a (10-11)-oriented La₂Pd₆Sn surface (P-3m1) (7.7 Å film) was studied in r2SCAN, where its computed bandgap equals 0.00 eV.
Within HSE06, Li2NbVS4 (Amm2) is found to have a computed bandgap of 0.43 eV.
Within r2SCANh, Al₃Ga₃PAs₅ (R3) is found to have a computed bandgap of 1.81 eV.
a (100)-oriented CaPdBi surface (Pnma) (14.8 Å film) was studied in HSE06, where its computed bandgap equals 0.00 eV.
ordered CuI₀.₅Cl₀.₅ (P-4m2) was studied in LDA, where its computed bandgap equals 1.15 eV.
a (100)-oriented Cs₂CuAuCl₂Br₄ surface (I4/mmm) (3.7 Å film) was studied in HSEsol, where its computed bandgap equals 1.53 eV.
Within HSE06+D3, Sb6Se6TeS2 (Cm) is found to have a computed bandgap of 0.72 eV.
a (100)-oriented KNa₂CrO₄ surface (I-42m) (14.4 Å film) was studied in PBEsol, where its computed bandgap equals 0.00 eV.
Within HSE06, a (001)-oriented Sc₆Ag₅Sn surface (Immm) (7.2 Å film) is found to have a computed bandgap of 0.00 eV.
Within HSE06, a (100) slab of Ti₂WB₂ (about 9 Å thick (on the ordered crystal's own axes), with Hf for the outermost Ti) is found to have a computed bandgap of 0.00 eV.
The (010) surface of TaRh2 (Cmmm) (6.0 Å film) was studied in MVS, where its computed bandgap equals 0.00 eV.
Within HSE06, Ta₄FeCo (I422) is found to have a computed bandgap of 0.00 eV.
Within GFN1-xTB (tight binding), Ge₄Si₉C (Cm) (remark: doubtful: so small a gap may close between the k-points) is found to have a computed bandgap of 0.09 eV.
a (110)-oriented thortveitite-type cobalt pyroarsenate surface (14.9 Å film) was studied in HISS, where its computed bandgap equals 4.96 eV.
Ta₄Mo₃Ir (Pmmm) was studied in HSE06, where its computed bandgap equals 0.00 eV.
a (110)-oriented ordered Ta₀.₆Nb₀.₄W surface (P2/m) (7.1 Å film) was studied in optPBE-vdW, where its computed bandgap equals 0.00 eV.